compound; case; functional; remark; coverage Γ of lowest E per molecule (tested at 2.58, 3.45 and 5.17) [molecules/nm²]
bare anatase TiO2(101); ordered monolayer of the phosphonic acid C11H26NO3P (R-PO(OH)2 → RPO3H* + H*, R = 11-aminoundecyl, H* on a surface anion); rev-vdW-DF2; "this kind of calculation missed its lab check; at one density or more, protons moved, so the layer isn't quite the equation's product"; 2.58